Simulation summary

Q: What does DFT (PBEsol) give for RbKZnSn [P21/m, #11] (+2.4% equibiaxial strain in (001))?
A: The calculated lowest direct bandgap is 0.601 eV.